Computed values

At the DFT-LDA level, a (110) superlattice of rutile TiO2 and GeO2 (1 and 3 cation planes in turn, stress-free, space group Pmm2, the ideal rutile cell's axes a ≤ b) (remark: not checked against measurements; functionals disagree on whether it's polar; the cell is polar, so this may be a frozen ferroelectric's response; undoped rutile TiO2 comes out much too soft) shows a formal-charge ionic polarization of 1.0 μC cm⁻².
At the r²SCAN+rVV10 level, rutile TiO2 with 2 Y for Ti and 1 O vacancy in 8 formula units (lowest arrangement found, (101) film clamped to the lattice of RuO2, space group P1, the ideal rutile cell's axes) (remark: not checked against measurements; the rutile cell is partly reconstructed; the cell is polar, so this may be a frozen ferroelectric's response; undoped rutile TiO2 comes out much too soft; includes local shifts around the defects) shows a formal-charge ionic polarization of 30.3 μC cm⁻².